{"formula": "C₉H₅O₅Re", "sg": "P-1", "xc": "r²SCAN+rVV10", "mean Bader basin volume (Re) [Å³]": 16.4, "mean Bader basin volume (H) [Å³]": 5.0, "mean Bader basin volume (C) [Å³]": 10.1, "mean Bader basin volume (O) [Å³]": 18.4}
{"formula": "Ca₇Mn₆O₂₂SrTi₂", "sg": "P1", "xc": "r²SCAN+U", "mean Bader basin volume (Sr) [Å³]": 15.5, "mean Bader basin volume (Ca) [Å³]": 11.6, "mean Bader basin volume (Mn) [Å³]": 8.3, "mean Bader basin volume (Ti) [Å³]": 7.3, "mean Bader basin volume (O) [Å³]": 12.6}
{"formula": "V-Ni-Pt compound V₃NiPt₄", "sg": "Pmmm", "xc": "DFT (r2SCAN)", "mean Bader basin volume (V) [Å³]": 9.6, "mean Bader basin volume (Ni) [Å³]": 11.1, "mean Bader basin volume (Pt) [Å³]": 18.0}
{"formula": "Ca-Ag-Bi compound Ca₃AgBi₃", "sg": "C2/m", "xc": "r²SCAN+rVV10", "mean Bader basin volume (Ca) [Å³]": 15.8, "mean Bader basin volume (Ag) [Å³]": 25.7, "mean Bader basin volume (Bi) [Å³]": 44.7}
{"formula": "Rb4Br3F", "sg": "P2/c", "xc": "r²SCAN+rVV10", "mean Bader basin volume (Rb) [Å³]": 29.1, "mean Bader basin volume (Br) [Å³]": 46.9, "mean Bader basin volume (F) [Å³]": 22.7}
{"formula": "La-Cu-Zn-Ga compound LaCu₂ZnGa", "sg": "I-4m2", "xc": "DFT (r2SCAN)", "mean Bader basin volume (La) [Å³]": 22.1, "mean Bader basin volume (Cu) [Å³]": 17.4, "mean Bader basin volume (Zn) [Å³]": 16.3, "mean Bader basin volume (Ga) [Å³]": 18.1}
{"formula": "Ba-Ca-Au-Sn compound BaCaAu₂Sn₂", "sg": "P-3m1", "xc": "DFT (r2SCAN)", "mean Bader basin volume (Ba) [Å³]": 29.5, "mean Bader basin volume (Ca) [Å³]": 13.2, "mean Bader basin volume (Au) [Å³]": 30.8, "mean Bader basin volume (Sn) [Å³]": 29.4}
{"formula": "Ca3Ru2Ga9", "sg": "Immm", "xc": "DFT (r2SCAN)", "mean Bader basin volume (Ca) [Å³]": 13.3, "mean Bader basin volume (Ru) [Å³]": 20.6, "mean Bader basin volume (Ga) [Å³]": 19.1}
{"formula": "cubic CaO₆Ta₂", "xc": "DFT (r2SCAN)", "mean Bader basin volume (Ca) [Å³]": 11.9, "mean Bader basin volume (Ta) [Å³]": 8.9, "mean Bader basin volume (O) [Å³]": 14.4}
{"formula": "KTP-type FGaKO₄P", "xc": "DFT (r2SCAN)", "mean Bader basin volume (K) [Å³]": 19.5, "mean Bader basin volume (Ga) [Å³]": 6.7, "mean Bader basin volume (P) [Å³]": 2.8, "mean Bader basin volume (O) [Å³]": 15.2, "mean Bader basin volume (F) [Å³]": 13.0}
{"formula": "AgBS₂", "sg": "P2₁", "xc": "DFT (r2SCAN)", "mean Bader basin volume (Ag) [Å³]": 20.6, "mean Bader basin volume (B) [Å³]": 4.4, "mean Bader basin volume (S) [Å³]": 25.8}
{"formula": "Li5AuO4", "sg": "C2/m", "xc": "DFT (r2SCAN)", "mean Bader basin volume (Li) [Å³]": 3.0, "mean Bader basin volume (Au) [Å³]": 22.1, "mean Bader basin volume (O) [Å³]": 16.0}
{"formula": "LiTiO(PO4)", "sg": "Pnma", "xc": "DFT (r2SCAN)", "mean Bader basin volume (Li) [Å³]": 3.1, "mean Bader basin volume (Ti) [Å³]": 7.0, "mean Bader basin volume (P) [Å³]": 2.7, "mean Bader basin volume (O) [Å³]": 14.5}
{"formula": "CoCl₂·4H₂O", "sg": "P2₁/c", "xc": "r²SCAN+U+rVV10", "mean Bader basin volume (Co) [Å³]": 9.7, "mean Bader basin volume (O) [Å³]": 15.7, "mean Bader basin volume (H) [Å³]": 1.9, "mean Bader basin volume (Cl) [Å³]": 28.9}
{"formula": "V-Ni-Cu compound VNi₄Cu₃", "sg": "I4/mmm", "xc": "DFT (r2SCAN)", "mean Bader basin volume (V) [Å³]": 9.1, "mean Bader basin volume (Ni) [Å³]": 11.5, "mean Bader basin volume (Cu) [Å³]": 11.1}
{"formula": "NaSrCeBr₆ (sodium strontium cerium bromide)", "sg": "P-31c", "xc": "r²SCAN+U", "mean Bader basin volume (Na) [Å³]": 9.6, "mean Bader basin volume (Sr) [Å³]": 20.3, "mean Bader basin volume (Ce) [Å³]": 21.1, "mean Bader basin volume (Br) [Å³]": 43.9}
{"formula": "La2Au5Zn5", "sg": "Pmmm", "xc": "DFT (r2SCAN)", "mean Bader basin volume (La) [Å³]": 22.4, "mean Bader basin volume (Au) [Å³]": 22.2, "mean Bader basin volume (Zn) [Å³]": 15.6}
{"formula": "BiIn₃Te₄ (bismuth indium telluride)", "sg": "Immm", "xc": "r²SCAN+rVV10", "mean Bader basin volume (Bi) [Å³]": 28.0, "mean Bader basin volume (In) [Å³]": 23.9, "mean Bader basin volume (Te) [Å³]": 37.0}
{"formula": "Ba-Sr-Pd-Zn compound BaSrPdZn", "sg": "R3m", "xc": "r²SCAN+rVV10", "mean Bader basin volume (Ba) [Å³]": 41.6, "mean Bader basin volume (Sr) [Å³]": 40.2, "mean Bader basin volume (Pd) [Å³]": 33.4, "mean Bader basin volume (Zn) [Å³]": 24.4}
{"formula": "Sr₄Nb₃MoO₁₂ (strontium niobium molybdenum oxide)", "sg": "Im-3m", "xc": "r²SCAN+U", "mean Bader basin volume (Sr) [Å³]": 16.6, "mean Bader basin volume (Nb) [Å³]": 9.4, "mean Bader basin volume (Mo) [Å³]": 11.3, "mean Bader basin volume (O) [Å³]": 13.2}
{"formula": "Ti-Pd-Pt-Zn compound Ti₂PdPtZn₄", "sg": "P-4m2", "xc": "DFT (r2SCAN)", "mean Bader basin volume (Ti) [Å³]": 10.1, "mean Bader basin volume (Pd) [Å³]": 19.9, "mean Bader basin volume (Pt) [Å³]": 22.5, "mean Bader basin volume (Zn) [Å³]": 13.4}
{"formula": "lacunar spinel GaV4Se8", "sg": "F-43m", "xc": "DFT (r2SCAN)", "mean Bader basin volume (Ga) [Å³]": 14.6, "mean Bader basin volume (V) [Å³]": 10.3, "mean Bader basin volume (Se) [Å³]": 26.2}
{"formula": "half-Heusler RhSnTa", "xc": "DFT (r2SCAN)", "mean Bader basin volume (Ta) [Å³]": 16.1, "mean Bader basin volume (Rh) [Å³]": 21.4, "mean Bader basin volume (Sn) [Å³]": 20.8}
{"formula": "Ca-Cu-Ag compound Ca₂CuAg₃", "sg": "Fmmm", "xc": "DFT (r2SCAN)", "mean Bader basin volume (Ca) [Å³]": 14.7, "mean Bader basin volume (Cu) [Å³]": 22.0, "mean Bader basin volume (Ag) [Å³]": 27.7}